HgMnS$_{2}$ (No. 8), lattice parameters set to CdMnS$_{2}$ values
functional: DFT-PBEsol
⟨d$_{NN}$⟩: 2.381 Å
⟨d$_{NN}$⟩ (Hg site, 4-fold coordination): 2.523 Å